DFT results

amorphous phase of In-Ga-Zn-O with 2:1:1 cation stoichiometry, In atom (bonded to 5 O; 3.22 Å from the defect) at an O vacancy holding one H (charge -1; as H on metal; the missing O was bonded to 1 In, 2 Ga and 1 Zn; nearest metals Ga at 1.6 Å, Ga at 1.6 Å, Zn at 2.1 Å, In at 2.1 Å and In at 3.7 Å) by HSE06 on r2SCAN geometries (remark: such values missed their lab check, which had only other elements; a learned potential made the glass; it may ionize in a larger cell; metals trap two of the electrons, and in HSE06 such forms are almost never as stable as charge +1) => QCC C_Q for In-115 -167 MHz
wurtzite ZnS with 41.7% Mg on the cation sublattice, zero stress, one Zn28Mg20S48 special quasirandom structure (SQS) by PBEsol (remark: not checked against measurements) => unit-cell edge length a 3.878 Å, c-axis length 6.315 Å